Simulation summary

According to MS-PBEl, orthorhombic CoNiSi2 (space group Pmn2_1, #31) has a density of states within about 0.2 eV of the Fermi energy of 0.295 states/eV per atom.
At the r2SCAN+SOC level, monoclinic CrAs2 (space group C2/m, #12) (+4.5% [001] uniaxial strain) shows a density of states within about 0.2 eV of the Fermi energy of 0.272 states/eV per atom, an elastic strain energy of 20.35 meV per atom and a stress along the uniaxial loading direction (positive for tension) of 9.390 GPa.
At the WC level, tetragonal Mn2InAl (space group P4/mmm, #123) shows a density of states within about 0.2 eV of the Fermi energy of 0.414 states/eV per atom, an average Fermi velocity of 4.334 10⁵ m/s, a spin polarization P close to the Fermi level of -20.97 % and a max. atomic spin moment ms of 2.397 μB.
According to DFT-PBEsol, infinite-layer SrCuO2 (space group P4/mmm, #123) (applied [110]–[001] shear of +2.25%) has a density of states within about 0.2 eV of the Fermi energy of 0.176 states/eV per atom, an average Fermi velocity of 6.816 10⁵ m/s, an elastic strain energy of 1.105 meV per atom and a shearing stress (τ) of 1.218 GPa.
According to DFT-HSE06, tetragonal Au2InSn (space group I-4m2, #119) has a density of states within about 0.2 eV of the Fermi energy of 0.310 states/eV per atom and an average Fermi velocity of 11.65 10⁵ m/s.
At the DFT-PBEsol level, Au5SiP (space group P4/mmm) shows a density of states within about 0.2 eV of the Fermi energy of 0.291 states/eV per atom, a Voigt–Reuss–Hill shear modulus of 22.55 GPa, a Young's modulus (Voigt–Reuss–Hill average) of 64.17 GPa, an elastic stiffness coefficient c11 of 170.2 GPa, an elastic stiffness coefficient c12 of 109.7 GPa and an elastic stiffness coefficient c13 of 131.7 GPa.
At the SG4 level, tetragonal TaCo2Cu (space group P4/mmm, #123) shows a density of states within about 0.2 eV of the Fermi energy of 0.172 states/eV per atom, an average Fermi velocity of 4.167 10⁵ m/s, a direction-averaged Drude plasma frequency of 2.800 eV, an intraband plasma frequency ωp (E ∥ ab) of 2.900 eV, an ωp ∥ c of 2.589 eV and a direction-averaged ρλ of 34.74 10⁻¹⁶ Ω m².
At the revTPSS level, orthorhombic Zr2ZnIn (space group Cmmm, #65) shows a density of states within about 0.2 eV of the Fermi energy of 0.719 states/eV per atom and an average Fermi velocity of 3.487 10⁵ m/s.
According to DFT-HSE06, tetragonal HfAl2Mn3 (space group P4/mmm, #123) has a density of states within about 0.2 eV of the Fermi energy of 0.398 states/eV per atom, a spin polarization P close to the Fermi level of -37.48 % and a max. atomic spin moment ms of 4.139 μB.
At the DFT-HSE06 level, TaAu2Al (space group P63/mmc) (on the lattice of ZrAu2Al) shows a density of states within about 0.2 eV of the Fermi energy of 0.316 states/eV per atom.
According to DFT-HSE06, tetragonal Ir5Ni (space group P4/mmm, #123) has a density of states within about 0.2 eV of the Fermi energy of 0.655 states/eV per atom.
At the DFT-HSE06 level, Ti2HfGa5 (space group I4mm) shows a density of states within about 0.2 eV of the Fermi energy of 0.431 states/eV per atom.
At the DFT-r2SCAN level, hexagonal Mo2Co3Ag (space group P-6m2, #187) shows a density of states within about 0.2 eV of the Fermi energy of 0.880 states/eV per atom, a spin polarization P close to the Fermi level of -25.12 % and a max. atomic spin moment ms of 1.683 μB.
According to mBEEF, NiAs-type NbS (space group P6_3/mmc, #194) (+2% [1-100] uniaxial strain) has a density of states within about 0.2 eV of the Fermi energy of 0.624 states/eV per atom, an average Fermi velocity of 5.580 10⁵ m/s, an elastic strain energy of 2.869 meV per atom and a stress along the uniaxial loading direction (positive for tension) of 3.613 GPa.
According to PBEsol+SOC, tetragonal MoFe3 (space group I4/mmm, #139) (remark: doubtful) has a density of states within about 0.2 eV of the Fermi energy of 1.140 states/eV per atom, a max. atomic spin moment ms of 0.869 μB and a largest magnitude of the atomic orbital moment μL of 0.031 μB.
At the PBEsol+SOC level, PdRh2 (space group I4/mmm) shows a density of states within about 0.2 eV of the Fermi energy of 1.770 states/eV per atom.